{"compound": "(010) NiNbZrP surface", "space_group": "P2_1/m", "system": "3.6 Å film", "method": "DFT (PBEsol)", "surface formation energy [J/m^2]": 2.43}